Simulation summary

Compound & Space group & Method & Result \\
\hline
HfTiCoNi & F-43m & r2SCAN & interband ε2 (3 eV) 15; interband ε2 (5 eV) 14 \\
ordered Mg0.5Zn0.5Zr2 & P4/mmm & r2SCAN & interband ε2 (0.5 eV) 54; interband ε2 (0.75 eV) 39; interband ε2 (1 eV) 35; interband ε2 (1.25 eV) 36; interband ε2 (1.5 eV) 30; interband ε2 (2 eV) 23 \\
Mg6Zn5 & C2/m & r2SCAN & interband ε2 (3 eV) 7.3; interband ε2 (5 eV) 1.5 \\
Ac2Ni2Br & R-3m & r2SCAN+rVV10 & interband ε2 (0.5 eV) 38; interband ε2 (0.75 eV) 17; interband ε2 (1 eV) 16; interband ε2 (1.25 eV) 21; interband ε2 (1.5 eV) 18; interband ε2 (2 eV) 11 \\